Calculated properties

Within PET-OMAD-S+D3(BJ) (machine-learned potential), In₂PAs [No. 25] is found to have a volume per atom of 26 Å³/atom. AuCu₅Sn₆ [No. 12] (+1.5% biaxial strain in the (010) plane) was studied in PET-OMat-S (machine-learned potential), where its volume per atom equals 21 Å³/atom. YGe₂GaSe₅ [No. 156] was studied in rVV10, where its heat of formation equals -0.7 eV atom⁻¹. In₆AlP₃Sb₄ [No. 160] was studied in DFT-PBE, where its volume per atom equals 31 Å³/atom. Na2CoHfO4 [C2/m] was studied in DFT-PBEsol, where its maximum site-projected spin moment equals 2.551 μB. Within PET-OMat-S (machine-learned potential), MoCr₂Pb₆ [No. 21] (remark: not the ground state) is found to have a volume per atom of 25 Å³/atom. Rb₂PbCdBr₆ [No. 123] (at 1.5 GPa) was studied in DFT-PBE, where its volume per atom equals 36 Å³/atom. A sheet of HfSnS₄ (on the lattice of HfSnSe4) was studied in DFT-HSE06, where its calculated minimum vertical band gap equals 1.733 eV. NaLiMn2O4 [Pmm2] was studied in DFT-PBEsol, where its unit-cell parameter a equals 2.829 angstrom, its cell length b equals 4.740 angstrom, its unit-cell edge length c equals 6.040 angstrom, its mass per unit volume equals 4.178 g/cm3 and its average distance from each atom to its closest neighbor equals 1.988 angstrom. Within PET-OMat-S (machine-learned potential), TiWRh₄ [No. 216] is found to have a heat of formation of 0.0 eV atom⁻¹. delta′-NbN [P63/mmc] (+1% biaxial strain in the (0001) plane) was studied in PET-OMat-S (machine-learned potential), where its strain energy equals 4.385 meV per atom and its ⟨σ∥⟩ (tension positive) equals 6.320 GPa. Sc₃AlO₆ [No. 146] was studied in DFT-PBE, where its lowest q = 0 optical phonon frequency ν_opt (minus sign if imaginary) equals 206.6 cm^-1. TiRuNiAl [No. 99] was studied in DFT-PBEsol, where its unit-cell parameter a equals 3.037 angstrom, its unit-cell edge length c equals 5.692 angstrom, its mass per unit volume equals 7.422 g/cm3 and its average distance from each atom to its closest neighbor equals 2.553 angstrom. TaMoS3Se [P-3m1] (+2.4% uniaxial strain along [11-20]) was studied in PBE+D3(BJ), where its mean strain normal to the load axis equals -0.494 %. WMoS₃Se [No. 156] was studied in DFT (LDA), where its calculated VBM–CBM gap equals 0.7 eV. AgVAs₂O₇ [No. 2] was studied in PBE+U, where its unit-cell parameter a equals 6.781 angstrom, its cell length b equals 6.792 angstrom and its unit-cell edge length c equals 7.105 angstrom.